Computed values

We ran r2SCAN molecular dynamics on the Al recoil in aluminium oxide (Al2O3) (corundum structure, bonded to 6 O, 190-atom cell at 0 K, kicked along [1 -0.1 -0.9 0.02], 42° from pointing at a bonded neighbour, on a line that passes 0.5 Å from the Al atom 2.8 Å ahead, one trajectory after a recoil of 88.7 eV) and found that its distance of the struck atom from its site (at 35.67 fs) is 2.77 Å, its distance of the struck atom from its site (at 53.36 fs) is 2.90 Å, its distance of the struck atom from its site (at 80.46 fs) is 2.77 Å, its distance of the struck atom from its site (at 120.91 fs) is 2.16 Å, its distance of the struck atom from its site (at 181.57 fs) is 1.64 Å and its distance of the struck atom from its site (at 272.38 fs) is 1.23 Å.
We ran r2SCAN molecular dynamics on the Al recoil in aluminium nitride (AlN) (space group No. 186) (wurtzite structure, bonded to 4 N, 192-atom cell at 0 K, kicked along [0.78 0.11 -0.89 -1], 52° from pointing at a bonded neighbour, on a line that passes 1.0 Å from the Al atom 4.2 Å ahead, one trajectory after a recoil of 42.8 eV) and found that its distance of the struck atom from its site (at 3.22 fs) is 0.56 Å, its distance of the struck atom from its site (at 5.17 fs) is 0.88 Å, its distance of the struck atom from its site (at 7.2 fs) is 1.20 Å, its distance of the struck atom from its site (at 10.77 fs) is 1.74 Å, its distance of the struck atom from its site (at 16.22 fs) is 2.48 Å and its distance of the struck atom from its site (at 24.41 fs) is 3.35 Å.
We ran r2SCAN molecular dynamics on the Si recoil in elemental silicon (Si) (space group No. 227) (bonded to 4 Si, 144-atom cell at 0 K, kicked about 3° off [110], 37° from pointing at a bonded neighbour, on a line that passes 0.2 Å from the Si atom 3.8 Å ahead, one trajectory after a recoil of 14.3 eV) and found that its distance of the struck atom from its site (at 3.42 fs) is 0.34 Å, its distance of the struck atom from its site (at 5.78 fs) is 0.56 Å, its distance of the struck atom from its site (at 8.3 fs) is 0.78 Å, its distance of the struck atom from its site (at 11.06 fs) is 1.00 Å, its distance of the struck atom from its site (at 17.31 fs) is 1.41 Å and its distance of the struck atom from its site (at 25.85 fs) is 1.92 Å.
We ran r2SCAN molecular dynamics on a recoiling O atom in HfO2 (monoclinic baddeleyite structure, axes a < b < c, β = 99°, bonded to 3 Hf, 192-atom cell at 0 K, kicked along [-1 -0.35 0.36], 68° from pointing at a bonded neighbour, on a line that passes 0.8 Å from the Hf atom 3.5 Å ahead, one trajectory after a recoil of 35.7 eV) and found that its distance of the struck atom from its site (at 2.71 fs) is 0.56 Å, its distance of the struck atom from its site (at 3.8 fs) is 0.78 Å, its distance of the struck atom from its site (at 5.46 fs) is 1.11 Å, its distance of the struck atom from its site (at 8.33 fs) is 1.65 Å, its distance of the struck atom from its site (at 12.68 fs) is 2.35 Å and its distance of the struck atom from its site (at 18.58 fs) is 2.78 Å.
We ran r2SCAN molecular dynamics on the N recoil in trisilicon tetranitride (Si3N4) (β-Si3N4 structure, off the threefold axes, bonded to 3 Si, 182-atom cell at 0 K, kicked along [-0.5 1 -0.5 -0.02], 62° from pointing at a bonded neighbour, on a line that passes 0.0 Å from the N atom 4.8 Å ahead, one trajectory after a recoil of 29.7 eV) and found that its distance of the struck atom from its site (at 25.64 fs) is 2.10 Å, its distance of the struck atom from its site (at 39.35 fs) is 2.24 Å, its distance of the struck atom from its site (at 60.17 fs) is 2.64 Å, its distance of the struck atom from its site (at 86.56 fs) is 2.99 Å, its distance of the struck atom from its site (at 131.6 fs) is 2.69 Å and its distance of the struck atom from its site (at 196.33 fs) is 2.33 Å.
We ran r2SCAN molecular dynamics on the Ge recoil in ordered Si0.5Ge0.5 (space group No. 216) (bonded to 4 Si, 144-atom cell at 0 K, kicked along [0.32 -0.48 1], 26° from pointing at a bonded neighbour, on a line that passes 1.1 Å from the Si atom 2.2 Å ahead, one trajectory after a recoil of 17.2 eV) and found that its distance of the struck atom from its site (at 6.35 fs) is 0.42 Å, its distance of the struck atom from its site (at 8.08 fs) is 0.53 Å, its distance of the struck atom from its site (at 11.75 fs) is 0.75 Å, its distance of the struck atom from its site (at 18.13 fs) is 1.08 Å, its distance of the struck atom from its site (at 27.59 fs) is 1.45 Å and its distance of the struck atom from its site (at 40.4 fs) is 1.89 Å.
We ran r2SCAN molecular dynamics on the C recoil in carborundum (SiC) (space group No. 186) (4H polytype, on one of the polytype's inequivalent sites, bonded to 4 Si, 192-atom cell at 0 K, kicked about 3° off the line of one of its bonds, towards that neighbour, 3° from pointing at a bonded neighbour, 68° from the c axis, on a line that passes 0.1 Å from the Si atom 1.9 Å ahead, one trajectory after a recoil of 42.8 eV) and found that its distance of the struck atom from its site (at 2.15 fs) is 0.55 Å, its distance of the struck atom from its site (at 3.47 fs) is 0.82 Å, its distance of the struck atom from its site (at 5.03 fs) is 0.96 Å, its distance of the struck atom from its site (at 7.04 fs) is 0.84 Å, its distance of the struck atom from its site (at 11.04 fs) is 0.40 Å and its distance of the struck atom from its site (at 15.87 fs) is 0.46 Å.
When the Mg recoil in magnesium monoxide (MgO) (space group No. 225) (bonded to 6 O, 184-atom cell at 0 K, kicked along [-1 -0.15 0.14], 12° from pointing at a bonded neighbour, on a line that passes 0.4 Å from the O atom 2.0 Å ahead, one trajectory after a recoil of 81 eV) is calculated with r2SCAN molecular dynamics, the distance of the struck atom from its site (at 34.13 fs) is 2.96 Å, the distance of the struck atom from its site (at 52.39 fs) is 3.17 Å, the distance of the struck atom from its site (at 76.65 fs) is 2.99 Å, the distance of the struck atom from its site (at 114.34 fs) is 2.95 Å, the distance of the struck atom from its site (at 173.14 fs) is 3.48 Å and the distance of the struck atom from its site (at 257.46 fs) is 4.37 Å.